DFT results

Q: What does r2SCAN give for the potassium strontium osmium oxide K2SrOsO6 (I4/m, No. 87)?
A: The nearest-neighbour Os–O distance is 1.85 Å, the nearest-neighbour Sr–O distance is 2.44 Å and the nearest-neighbour K–O distance is 2.85 Å.

Task: estimate the r2SCAN+rVV10 result for FrCm2Cl8 (Cmmm).
Answer: EFG tensor eigenvalue Vzz for Fr 13.0 ×10²¹ V/m² and Fr-site field-gradient asymmetry parameter 0.09

Task: estimate the r2SCAN+rVV10 result for CsKHg2SbAs (P3m1).
Answer: nearest-neighbour Hg–As distance 2.72 Å, nearest-neighbour Hg–Sb distance 2.73 Å, nearest-neighbour K–Hg distance 3.54 Å and nearest-neighbour Cs–As distance 3.85 Å

Q: What does r2SCAN give for intermetallic Sr4Pd2Au (Cm, No. 8)?
A: The minimum Pd–Pd interatomic distance is 2.90 Å, the nearest-neighbour Pd–Au distance is 2.92 Å, the nearest-neighbour Sr–Pd distance is 3.08 Å and the nearest-neighbour Sr–Au distance is 3.19 Å.

Q: What does r2SCAN shifted to the HSE06 gap+SOC give for BiSe2 (bismuth diselenide) (C2/m, No. 12)?
A: The 589 nm refractive index along an indicatrix axis inclined at 14° to a is 4.07, the refractive index for 589 nm light polarised at an angle of 24° to the b-axis is 4.62 and the refractive index (589 nm, 37° from c) is 4.63.

Task: estimate the r2SCAN+U result for the lithium cerium plutonium chloride Li2CePuCl8 (P2/m, No. 10).
Answer: formation energy per atom -2.33 eV/atom

Q: What does r2SCAN+rVV10 give for C17H15N7O (P-1, No. 2)?
A: The me* (2° from [101]) is 1.5 m₀ and the effective mass mn* for electrons 17° away from the a axis is 23 m₀.

Q: What does r2SCAN give for Mg3Au2In (P4/mmm)?
A: The calculated Eg (with SOC) is 0.00 eV.

Task: estimate the r2SCAN result for the tantalum iridium aluminum antimonide Ta2Ir2AlSb (I-42d, No. 122).
Answer: formation energy per atom -0.72 eV/atom

Task: estimate the r2SCAN result for RbPbPaO5 (C2/c).
Answer: cell volume per atom 19.1 Å^3/atom

Q: What does r2SCAN give for the strontium rhodium iridium oxide Sr2RhIrO6 (C2/m, No. 12)?
A: The resistivity–mean free path product along the worst axis is 592 ×10⁻¹⁶ Ω m² and the current spin polarisation P is -99 %.

Q: What does r2SCAN give for intermetallic Sc4ZrRh5 (P4/mmm, No. 123)?
A: The EFG tensor eigenvalue Vzz for Zr is 0.58 ×10²¹ V/m², the Zr-site field-gradient asymmetry parameter is 0.00, the size of the Zr NMR quadrupolar coupling CQ is 2.47 MHz and the highest ν_NQR(Zr) is 0.741 MHz.

Q: What does r2SCAN give for Ni13Ga9 (C2/m)?
A: The number of 3d electrons per nickel atom in filled states is 8.9, the Ni 3d-band center vs. EF (occupied states) is -1.99 eV, the number of 4s electrons per gallium atom in filled states is 1.2, the Ga 4s-band center vs. EF (occupied states) is -7.20 eV, the number of 4p electrons per gallium atom in filled states is 2.4 and the Ga 4p-band center vs. EF (occupied states) is -4.15 eV.

Task: estimate the r2SCAN+rVV10 result for the thallium uranium plutonium selenide Tl2UPu2Se6 (C2/m, No. 12).
Answer: magnetic moment on the uranium atom 2.03 μ_B and magnetic moment on the plutonium atom 4.81 μ_B

Task: estimate the r2SCAN result for Sc3ZrPd4 (R-3m).
Answer: nearest-neighbour Zr–Pd distance 2.82 Å and nearest-neighbour Sc–Pd distance 2.83 Å

Q: What does r2SCAN give for K2Zn(H2P2O7)2·2H2O (P-1, No. 2)?
A: The average QTAIM charge of K is 0.91 e, the average QTAIM charge of Zn is 1.47 e, the average QTAIM charge of H is 0.65 e, the average QTAIM charge of P is 3.87 e and the average QTAIM charge of O is -1.50 e.

Q: What does r2SCAN give for the sodium protactinium neptunium oxide Na2PaNpO6 (P21/c, No. 14)?
A: The net magnetization is 0.20 Bohr magnetons per atom.

Task: estimate the r2SCAN result for Sr2Zn5Sn3 (Ibam).
Answer: partial DOS of Sr 4d states at EF per eV and Sr atom 0.30, partial DOS of Zn 3d states at EF per eV and Zn atom 0.008, partial DOS of Sn 5s states at EF per eV and Sn atom 0.030 and partial DOS of Sn 5p states at EF per eV and Sn atom 0.34

Q: What does r2SCAN give for the strontium zinc palladium fluoride SrZnPdF6 (P312, No. 149)?
A: The electron density-of-states effective mass is 15 m₀, the effective DOS Nc (T = 300 K) is 1.5e+21 per cm³, the energy of the next same-spin conduction band above the lowest conduction band is 0.00 eV, the energy separation to the opposite-spin conduction band minimum is 1.75 eV, the effective mass of a hole (m*h) is 15 m₀ and the m*_DOS,h is 9.9 m₀.

Task: estimate the r2SCAN result for La6PtO12 (R-3).
Answer: electron density-of-states effective mass 3.2 m₀, effective DOS Nc (T = 300 K) 1.4e+20 per cm³, energy of the next same-spin conduction band above the lowest conduction band 0.02 eV, energy separation to the opposite-spin conduction band minimum 2.62 eV, effective mass of a hole (m*h) 17 m₀ and m*_DOS,h 9.6 m₀

Task: estimate the r2SCAN+rVV10 result for the thallium lanthanum neptunium selenide Tl2LaNpSe4 (P2/m, No. 10).
Answer: electron density-of-states effective mass 1.9 m₀, effective DOS Nc (T = 300 K) 6.5e+19 per cm³, energy of the next same-spin conduction band above the lowest conduction band 0.09 eV, effective mass of a hole (m*h) 0.91 m₀, m*_DOS,h 3.6 m₀ and effective density of states for holes at room temperature 1.7e+20 per cm³

Q: What does r2SCAN give for the gadolinium yttrium oxide Gd3YO6 (Cmc21, No. 36)?
A: The number of 5d electrons per gadolinium atom in filled states is 1.2, the occupied Gd 5d band center relative to the valence band maximum is -2.17 eV, the number of 4f electrons per gadolinium atom in filled states is 7.1, the occupied Gd 4f band center relative to the valence band maximum is -2.08 eV, the number of 4d electrons per yttrium atom in filled states is 1.2 and the occupied Y 4d band center relative to the valence band maximum is -2.24 eV.

Task: estimate the r2SCAN result for tetragonal palladium oxide (P42/mmc, No. 131).
Answer: incompressibility 180 GPa

Q: What does r2SCAN give for B2 ScAl?
A: The real part of the dielectric function at 633 nm is -1.2 and the ε2 at 633 nm is 32.